Simulation summary

According to TASK on r2SCAN geometries, F-43m AlAs containing 6.8×10²⁰ cm⁻³ of Ge_As defects (3.12% of As sites) (periodic array of neutral dopants, at the undoped r2SCAN lattice, no spin-orbit coupling) (remark: the same calculation in HSE06 missed its lab check) has a calculated change in Eg with doping (host-like valence edge to host-like conduction edge) of -0.173 eV.

At the LAK on r2SCAN geometries level, F-43m GaP containing 7.7×10²⁰ cm⁻³ of Ge_P defects (3.12% of P sites) (periodic array of neutral dopants, at the undoped r2SCAN lattice, no spin-orbit coupling) (remark: the same calculation in HSE06 missed its lab check) shows a calculated change in Eg with doping (host-like valence edge to host-like conduction edge) of -0.174 eV.

According to r²SCAN, Ti-doped Si3Ge (P-4m2, 2.08% of Si sites substituted, 7.5×10²⁰ cm⁻³) (ordered alloy, periodic array of neutral dopants, site beside 2 Si and 2 Ge, at the undoped r2SCAN lattice, no spin-orbit coupling) (remark: the same calculation in HSE06 missed its lab check) has a calculated change in Eg with doping (host-like valence edge to host-like conduction edge) of 0.192 eV.

According to r2SCAN on r2SCAN+rVV10 geometries, chlorine-doped 2H-MoS2 (P63/mmc) at a doping level of 5.8×10²⁰ atoms/cm³ (1.56% S-site substitution) (bulk layered crystal, periodic array of neutral dopants, at the undoped r2SCAN+rVV10 lattice, site symmetry m, no spin-orbit coupling) (remark: not checked against measurements; another form is close in energy, and other methods may prefer it; other states lie between the host-like edges) has a calculated change in Eg with doping (host-like valence edge to host-like conduction edge) of -0.006 eV.

According to TASK on r2SCAN geometries, Zr-doped anatase TiO2 (I41/amd) with 6.25% of the Ti sites substituted (1.8×10²¹ cm⁻³) (periodic array of neutral dopants, at the undoped r2SCAN lattice, no spin-orbit coupling) (remark: the same calculation in HSE06 missed its lab check) has a calculated change in Eg with doping (host-like valence edge to host-like conduction edge) of 0.058 eV.

According to r²SCAN, InGaZnO4 (R3m) with Hf on 4% of the In sites (4.9×10²⁰ cm⁻³) (crystal with Ga and Zn in separate layers, periodic array of neutral dopants, at the undoped r2SCAN lattice, site symmetry 3m, no spin-orbit coupling) (remark: the same calculation in HSE06 missed its lab check; another form is close in energy, and other methods may prefer it) has a calculated change in Eg with doping (host-like valence edge to host-like conduction edge) of 0.015 eV.

At the TASK on r2SCAN geometries level, α-phase Ga2O3 (space group R-3c) with 6.25% of the Ga atoms replaced by Zr (2.6×10²¹ cm⁻³) (periodic array of neutral dopants, at the undoped r2SCAN lattice, no spin-orbit coupling) (remark: the same calculation in HSE06 missed its lab check; dopant states pin the Fermi level, so the carrier count is an estimate) shows a calculated change in Eg with doping (host-like valence edge to host-like conduction edge) of 0.239 eV.

According to LAK on r2SCAN geometries, BP:Be (F-43m, [Be] = 1.3×10²¹ cm⁻³, 3.12% of the B sublattice) (periodic array of neutral dopants, at the undoped r2SCAN lattice, no spin-orbit coupling) (remark: the same calculation in HSE06 missed its lab check) has a calculated change in Eg with doping (host-like valence edge to host-like conduction edge) of -0.077 eV.

At the HSE06 on r2SCAN geometries level, α-phase Ga2O3 (space group R-3c) with 6.25% of the Ga atoms replaced by Ti (2.6×10²¹ cm⁻³) (periodic array of neutral dopants, at the undoped r2SCAN lattice, site symmetry 1, no spin-orbit coupling) (remark: not checked against measurements; another form is close in energy, and other methods may prefer it; other states lie between the host-like edges) shows a calculated change in Eg with doping (host-like valence edge to host-like conduction edge) of 0.258 eV and a calculated E_LUMO − E_HOMO of the doped cell over the sampled k-points of 1.578 eV.

According to r²SCAN, ZnTe (F-43m) with Sb on 1.56% of the Te sites (2.8×10²⁰ cm⁻³) (periodic array of neutral dopants, at the undoped r2SCAN+rVV10 lattice, no spin-orbit coupling) (remark: the same calculation in HSE06 missed its lab check) has a calculated change in Eg with doping (host-like valence edge to host-like conduction edge) of -0.081 eV.

At the TASK on r2SCAN geometries level, Cd-doped InAlP2 (P-4m2, 3.12% of In sites substituted, 3.4×10²⁰ cm⁻³) (ordered alloy, periodic array of neutral dopants, at the undoped r2SCAN lattice, no spin-orbit coupling) (remark: the same calculation in HSE06 missed its lab check; the band edge that is followed isn't the host's outermost in this method) shows a calculated change in Eg with doping (host-like valence edge to host-like conduction edge) of -0.045 eV.